Calculated properties

Formula & Case & Method & Remark & Maximum Xe penetration depth (measured from the highest target atom, negative above it) [Å] & Minimum over time of the distance from the projectile to the nearest Pt atom [Å] & Highest single-atom platinum recoil energy in the target [eV] \\
\hline
clean (111)-oriented platinum surface & one impact of a neutral 4 eV Xe atom, approach at 45° from perpendicular, extrapolated incoming path passing two first-layer Pt atoms at 0.44 and 1.89 Å, target temperature 0 K & r2SCAN molecular dynamics & one trajectory, not a mean & -2.01 & 2.41 & 0.34 \\